DFT results

1. Y3VO6 in R-3, Cl substituting for O (site 2 of 2), 1 in 24: PBEsol DOS near E_F (about ±0.4 eV) 0.347 states/eV per atom, near-E_F spin polarization 99.97 %, total magnetic moment per cell 9 μ_B, maximum spin magnetic moment on a single atom 1.760 μ_B
2. Mg2Ge in P31m, neutral H interstitial, 27-atom cell: r2SCAN greatest distance moved by any host atom 0.193 Å